rhombohedral Mn₃B₇O₁₃F (#161) | r2SCAN+U and HSE06 (remark: signs depend on the cell's orientation) | piezoelectric charge coefficient d15 -1.8 pC/N | piezoelectric charge coefficient d22 1.2 pC/N | piezoelectric charge coefficient d31 -0.4 pC/N | piezoelectric charge coefficient d33 2.8 pC/N
X2-Sc2SiO5 (C2/c), holes | HSE06 + spin-orbit coupling | Seebeck coefficient (1e+18 cm⁻³ doping, 300 K) 738 μV/K | Seebeck coefficient (1e+19 cm⁻³ doping, 300 K) 539 μV/K | Seebeck coefficient (1e+20 cm⁻³ doping, 300 K) 340 μV/K | Seebeck coefficient (1e+21 cm⁻³ doping, 300 K) 139 μV/K
V9Se8 (P1) | r2SCAN meta-GGA | enthalpy of formation -0.90 eV atom⁻¹
triclinic CrAlLa₃Se₇ (#1), at T = 300 K | r2SCAN+rVV10 | frequency at which the normalised accumulated lattice thermal conductivity for 100 nm crystallites reaches 50% 31 cm⁻¹ | frequency at which the normalised accumulated lattice thermal conductivity for 100 nm crystallites reaches 90% 105 cm⁻¹